DFT results

r2SCAN+rVV10 shifted to the HSE06 gap run on C₁₆H₁₂N₈Zn in C2/c, No. 15 finished: refractive index for 589 nm light polarised parallel to the b-axis = 1.71, principal refractive index at 589 nm (23° from a) = 1.71, refractive index n for 589 nm light polarised at 52° to the c axis = 1.85
DFT-r2SCAN run on Pd₂PtAu in R3m, No. 160 finished: width of the energy range where the principal components of Re ε differ in sign = 0.00 eV, mean interband ε″ (800–2500 nm) = 52